Simulation summary

| formula | functional | remark | unrelaxed work of separation [J/m²] | spacing [Å] | work function of the contact [eV] | change of vacuum level on adding the sheet [eV] |
|---|---|---|---|---|---|---|
| 1L-ZrSe3 contacted by graphite | r2SCAN+rVV10 | - | 0.299 | 3.523 | 4.524 | 0.397 |
| 1L-InSe contacted by thallium(0001) | r2SCAN+rVV10 | - | 0.399 | 3.143 | 3.609 | 0.576 |
| 1L-InSe contacted by titanium carbide (100) | r2SCAN+rVV10 | - | 0.361 | 3.212 | 4.638 | -0.033 |
| monolayer PtTe2 on ZrC(100) | r2SCAN+rVV10 | - | 0.729 | 3.015 | 4.062 | 0.279 |
| 1L-GeSe contacted by tungsten(110) | r2SCAN+rVV10 | the sheet didn't stay whole | 3.865 | 2.165 | 5.002 | -0.405 |
| monolayer WS2 on TiC(100) | r2SCAN+rVV10 | - | 0.422 | 3.196 | 4.661 | -0.044 |
| 1L-Sb2Te3 contacted by indium(001) | r2SCAN+rVV10 | - | 0.432 | 3.055 | 4.093 | 0.162 |
| monolayer SnSe on VSe2 | r2SCAN+rVV10 | - | 0.370 | 3.232 | 5.225 | -0.491 |